Simulation summary

Crystal  Space group  System  Functional  Density of states within about 0.2 eV of the Fermi level [states/eV per atom]
RuRh4  I4/m  -  rVV10  1.216
NiCo2Se4  C2/m  (010) surface, 3.5 Å film  DFT-PBEsol  0.861
V-Co compound V8Co  I4/mmm, #139  (110) facet, t_film = 6.2 Å  GAM  1.542
Hf2CSe  P63/mmc, #194  -  HSEsol  0.158